Crystal & Space group & System & Theory & Result \\
\hline
Ti$_5$C$_4$H & P3m1 & - & r2SCAN meta-GGA & volumetric mass density 4.69 g cm⁻³; formation energy ΔE$_{cp}$ relative to the most competing phases 38 meV per atom; cohesive energy per atom 6.55 eV/atom; DOS at E$_F$ 0.28 per eV per atom \\
Tl$_2$Zn$_3$Te$_4$ & C2/c & - & r2SCAN meta-GGA & ΔH$_f$ -0.5 eV/atom \\
La2Bi2Ti2O3 & I4/mmm & double counting: following, kelvin: 600 & r2SCAN+DMFT at 600 K & magnetic-ion contribution to the states at the poorer edge of the DMFT gap (0 if there is no gap or a wide band sets it) 0.00 % \\
Ca$_3$MoN$_3$ & P6$_3$/m & - & r2SCAN meta-GGA & bulk modulus K 51 GPa \\